First-principles data

the gas-phase reaction MoOCl4 + cyclo[CH2SiH2CH2SiH2] → MoO(CH2SiH2CH2SiH2Cl)Cl3, second reactant: a molecular model of a carbosilane ring of two Si; surface modeled: a low-k organosilicate
functional: ωB97X-D3(BJ)
Hirshfeld charge on Mo in the product: 0.80 e
Hirshfeld charge of the reaction-site Si atom in the product: 0.35 e

Cu(100), with half a layer of Cl in fourfold hollows (c(2×2)), butanethiol adsorbed, 1.01 nm² cell
functional: transition-state theory on r2SCAN+rVV10
remark: not checked against measurements
lg(k_des/s⁻¹), molecular desorption, T = 150 °C: 12.6

the reaction Ru(EtCp)(dmpd)* → Ru(EtCp)* + dmpd* on Ru(0001) precovered with 0.6 (EtCp) per nm², 1.59 nm² cell, dmpd: 2,4-dimethylpentadienyl
functional: harmonic transition-state theory on RPBE//rev-vdW-DF2
remark: only an estimate, as no saddle converged; may be too fast, as any rise to the separated fragments isn't counted; the reactant is unbound in this method, so this means little
log10 k_fwd (s⁻¹) at 200 °C: 2.2
log10 k_fwd (s⁻¹) at 300 °C: 4.4
log10 k_fwd (s⁻¹) at 400 °C: 6.0

gaseous CoI(CO)2, name: dicarbonyliodocobalt
functional: binary-encounter-Bethe (BEB) theory on Hartree-Fock orbitals with an ωB97M-V threshold
remark: not checked against measurements; its ionization threshold is unsure; Hartree-Fock's electronic state may differ from DFT's
total electron-impact ionization cross section Q_ion(70 eV): 12.7 Å²
total electron-impact ionization cross section Q_ion(100 eV): 12.5 Å²
total electron-impact ionization cross section Q_ion(200 eV): 10.3 Å²
total electron-impact ionization cross section Q_ion(500 eV): 6.39 Å²
total electron-impact ionization cross section Q_ion(1000 eV): 3.99 Å²